MnV5Cr2 (I4/mmm)
functional: DFT (PBEsol)
formation energy per atom: -0.13 eV/atom

ordered WReSe2.5Te1.5 (P3m1)
functional: r²SCAN+D3(BJ)
remark: doubtful: it includes the strain energy of another functional's geometry
formation energy per atom: -0.22 eV/atom

ordered HfSn0.5Ge0.5O4 (Pmmm)
functional: WC
remark: doubtful: it includes the strain energy of another functional's geometry
formation energy per atom: -2.57 eV/atom

Mg2Hg2Zn3CuS8 (Pm)
functional: LAK
remark: doubtful: it includes the strain energy of another functional's geometry
formation energy per atom: -0.84 eV/atom

SbVO4 (I4_1/a)
functional: MS-PBEl
remark: doubtful: it includes the strain energy of another functional's geometry
formation energy per atom: -1.74 eV/atom

Co2BiO6 (P-31m)
functional: r2SCAN meta-GGA
formation energy per atom: -1.12 eV/atom

Mn13CoIr2 (P4/mmm)
functional: r2SCAN meta-GGA
remark: doubtful: it relaxed to a cell whose proportions differ from the given one's by over 8%
formation energy per atom: 0.04 eV/atom

Zr2VSSe5 (P3m1)
functional: rev-vdW-DF2
formation energy per atom: -1.14 eV/atom

Si7C3 (Cm)
functional: PET-OMAD-S (machine-learned potential)
formation energy per atom: 0.23 eV/atom

Ba3Sr2ZnO6 (C2)
functional: HSE06 hybrid DFT
formation energy per atom: -2.39 eV/atom

ordered PbHf0.25Zr0.75S3 (Pm)
functional: HSE06 hybrid DFT
formation energy per atom: -1.27 eV/atom

Ba3TaTi2O9 (P-3m1)
functional: MS-B86bl
remark: doubtful: it includes the strain energy of another functional's geometry
formation energy per atom: -2.98 eV/atom